First-principles data

GeZrO3 (I4/m) (at 1.5 GPa) was studied in r2SCAN+rVV10, where its mean electron mass equals 0.45 electron masses.

Within SCAN, delta-TiCu (P4/mmm) is found to have a density of states within about 0.2 eV of the Fermi level of 1.099 states/eV per atom and a mean Fermi velocity of 4.063 10⁵ m/s.

SnHgSeTe (Pmn2_1) was studied in rev-vdW-DF2, where its density equals 7.407 g/cm³, its mean distance to the nearest neighbour equals 2.819 Å, its lattice constant a equals 4.493 Å, its lattice constant b equals 11.58 Å, its lattice constant c equals 4.532 Å and its mean distance from the Hg site to its 3 nearest neighbours equals 2.750 Å.

Within PBE, hexagonal cadmium monosulfide (+1.6% (0001) biaxial strain, out-of-plane dimension fixed) (remark: doubtful) is found to have a mean electronic relative permittivity of 6.199 and a long-wavelength refractive index (mean over directions) of 2.490. Experiment gives unstrained CdS (P63mc) an electronic permittivity of 5.24 and a refractive index of 2.5 (visible spectrum).

2H-WSSe was studied in PET-OMat-S (machine-learned potential) (remark: doubtful: it includes the strain energy of another functional's geometry), where its energy of formation equals -0.66 eV per atom.

Within PBE, carborundum (C2/c) is found to have a density of 3.035 g/cm³, a mean distance to the nearest neighbour of 1.784 Å, a lattice constant a of 6.433 Å, a lattice constant b of 6.463 Å, a lattice constant c of 5.270 Å and a β of the conventional cell of 126.8 °. Measurements on SiC (α (hexagonal), P63mc) find a density of 3.21 g/cm³.

Within PBEsol, Cd2AsCl (P3m1) (remark: doubtful) is found to have a shear modulus (Hill average) of 4.59 GPa, a Young's modulus (Hill average) of 13.16 GPa, an elastic constant C11 of 57.13 GPa, an elastic constant C12 of 53.02 GPa, an elastic constant C13 of 20.69 GPa and an elastic constant C33 of 30.73 GPa.

LiVF3 (R-3) was studied in WC, where its largest spin moment on one atom equals 2.249 μB.

Within PBE, Sr2ScTaO6 (P4/mmm) is found to have a hole mass (harmonic mean over directions) of 1.475 m_e.

Within PBE, NbW2IrO8 (Cmmm) is found to have a lattice constant a of 6.924 Å, a lattice constant b of 6.973 Å, a lattice constant c of 5.719 Å, a density of 9.390 g/cm³ and a mean distance to the nearest neighbour of 1.988 Å.

Within PBE, CrTiCN (Pmmm) (+2.4% biaxial strain parallel to (001)) is found to have a net moment of 0.00 μB per atom.

Within PBEsol, Pb8S3Se5 (Pmmm) is found to have an energy of formation of -0.53 eV per atom.

Within PBEsol, Au2Ga3Al3 (P-4m2) is found to have a volume of 16.8 Å³ per atom.

FeCoZnSi (F-43m) was studied in SCAN, where its net moment equals 1.02 μB per atom.

ZrTi3O8 (C222) (+0.5% [010] uniaxial strain) was studied in PBEsol+U, where its mean electron mass equals 0.74 electron masses.

Within PET-MAD-S 1.6 (machine-learned potential), InGa3As4 (P-43m) is found to have a volume of 24.2 Å³ per atom.

NbTi3O8 (Immm) (-1% biaxial strain parallel to (001)) was studied in GFN1-xTB (tight binding) (remark: doubtful: the average over energy may be far from the value at the Fermi level itself, and can even change the other way), where its density of states within about 0.4 eV of the Fermi level equals 0.393 states/eV per atom.

Within PBE, an isolated sheet of NbWReS6 (+1.2% in-plane biaxial strain) is found to have a theoretical band gap of 1.06 eV.

Mn6PtAl2 (P-62m) (P = 10 GPa) was studied in PBEsol (remark: doubtful), where its density of states within about 0.2 eV of the Fermi level equals 1.126 states/eV per atom.

Within LDA, Al2AsN (P4/mmm) (-4.5% uniaxial strain along [100]) is found to have a volume of 13.0 Å³ per atom.

Sn5Ge7Si4 (P3m1) was studied in PET-OMAD-S (machine-learned potential), where its volume equals 25.4 Å³ per atom.

ScGaN2 (P3m1) (on the lattice of ScAlN2) was studied in PET-MAD-S 1.6 (machine-learned potential), where its bulk modulus equals 183 GPa.

La2TaAsO8 (Cm) (-1% biaxial strain parallel to (001)) was studied in PBE, where its energy relative to the unstrained cell equals 0.849 meV/atom and its mean in-plane stress, positive in tension equals -1.093 GPa.

Within PBEsol, InNbO4 (Cmmm) is found to have a hole mass (harmonic mean over directions) of 1.923 m_e.